Simulation summary

| formula | symmetry | functional | CBM effective mass [m0] |
|---|---|---|---|
| Al6PAs5 | P-4m2 | DFT (PBEsol) | 0.31 |